Computed values

Formula; System; Theory; Remark; Result
N(CH3)2(ads) → CH3NCH2(ads) + H(ads) on RhAl(110) with mixed Al/Rh termination; -; RPBE//rev-vdW-DF2; not checked against measurements; reaction energy with each species adsorbed separately 0.06 eV
loss of one H atom from adsorbed CHCHCHCHCC to the Cu(111) surface, leaving CCHCHCHCC* and H*; -; optB88-vdW//rev-vdW-DF2; not checked against measurements; reaction energy with each species adsorbed separately 0.20 eV
phosphosilicate glass (PSG) with P:Si = 1:8 (Si32P4O74 model); reaction P-O + HCl → P-Cl + H-O of one molecule with one P-O bond, at one 1.58 Å bond picked for a low product, with the attacked P bonded to 4 O, and the leaving O to 1 P and 1 Si at an angle of 143° to the bond; r2SCAN on r2SCAN+rVV10 geometries; "the same calculation in r2SCAN+rVV10 missed its lab check on reaction energies; the glass is a bond-switching model"; reaction energy relative to the gas-phase molecule and the pristine glass (negative = exothermic) 0.04 eV
the reaction Mo((CH3)3CN)2(N(CH3)2)2* → Mo((CH3)3CN)(N(CH3)2)2* + (CH3)3CN* on Mo(111); -; optB88-vdW//rev-vdW-DF2; this method puts whole depositions too far uphill; reaction energy with each species adsorbed separately -1.74 eV